transition-state theory on r²SCAN+rVV10 predicts that one triplet O2 molecule in La2Si2O7 in non-crystalline form (at one cell's bottleneck, in a ring of 4 La and 4 O atoms, centred 1.38 Å from the nearest atom of the undisturbed glass, closest contact O to O 2.40 Å) (remark: not checked against measurements; a learned potential made the glass; bonds of the glass change; the search can miss sites where the gas takes an electron or reacts; uncertain by an order of magnitude or more; a real film may be far more permeable) has a decimal logarithm of the permeability P (mol m⁻¹ s⁻¹ Pa⁻¹) of that simulation cell in the dilute-gas limit at 25 °C of -44.1, a decimal logarithm of the permeability P (mol m⁻¹ s⁻¹ Pa⁻¹) of that simulation cell in the dilute-gas limit at 200 °C of -33.5, a decimal logarithm of the permeability P (mol m⁻¹ s⁻¹ Pa⁻¹) of that simulation cell in the dilute-gas limit at 400 °C of -28.0 and a decimal logarithm of the permeability P (mol m⁻¹ s⁻¹ Pa⁻¹) of that simulation cell in the dilute-gas limit at 900 °C of -22.4. transition-state theory on r²SCAN+rVV10 gives one triplet O2 molecule in GeSe2 in non-crystalline form (closest guest–host pair O···Se at 2.88 Å, in one cell's bottleneck centred 2.46 Å from the nearest atom of the glass without the guest) (remark: not checked against measurements; a learned potential made the glass; the search can miss sites where the gas takes an electron or reacts; the top is approximate, as no saddle converged; uncertain by an order of magnitude or more; a real film may be far more permeable) a decimal logarithm of the permeability P (mol m⁻¹ s⁻¹ Pa⁻¹) of that simulation cell in the dilute-gas limit at 25 °C of -21.2, a decimal logarithm of the permeability P (mol m⁻¹ s⁻¹ Pa⁻¹) of that simulation cell in the dilute-gas limit at 200 °C of -18.8 and a decimal logarithm of the permeability P (mol m⁻¹ s⁻¹ Pa⁻¹) of that simulation cell in the dilute-gas limit at 400 °C of -17.6. transition-state theory on r²SCAN on r²SCAN+rVV10 geometries predicts that one N2 molecule in amorphous Sc2O3 (remark: not checked against measurements; a learned potential made the glass; for the intact gas, which may also react with the glass; uncertain by an order of magnitude or more; a real film may be far more permeable; in some cells a lower path may be missing, or the gas is partly an ion, which semilocal DFT favours, or one of the path's saddles is unconfirmed, so the barrier may be too low) has a median log10 gas permeability over 5 cells (mol·m⁻¹·s⁻¹·Pa⁻¹, dilute limit, 25 °C) of -92.3, a median log10 gas permeability over 5 cells (mol·m⁻¹·s⁻¹·Pa⁻¹, dilute limit, 200 °C) of -63.9 and a median log10 gas permeability over 5 cells (mol·m⁻¹·s⁻¹·Pa⁻¹, dilute limit, 400 °C) of -49.5. transition-state theory on r²SCAN on r²SCAN+rVV10 geometries predicts that one NH3 molecule in amorphous GeS2 (remark: not checked against measurements; a learned potential made the glass; uncertain by an order of magnitude or more; a real film may be far more permeable; in some cells one of the path's saddles is unconfirmed, so the barrier may be too low, or a lower path may be missing, or the barrier is only a lower bound for its path, or the top is approximate, as no saddle converged) has a median log10 gas permeability over 5 cells (mol·m⁻¹·s⁻¹·Pa⁻¹, dilute limit, 200 °C) of -18.1 and a median log10 gas permeability over 5 cells (mol·m⁻¹·s⁻¹·Pa⁻¹, dilute limit, 400 °C) of -17.3.